[AM05] Rh2Ag3AuZn6 [I4mm] (remark: doubtful: it includes the strain energy of another functional's geometry): mixing energy relative to RhAu2Zn3 and RhAg2Zn3 in the P4/mmm structure = -6.744 meV atom⁻¹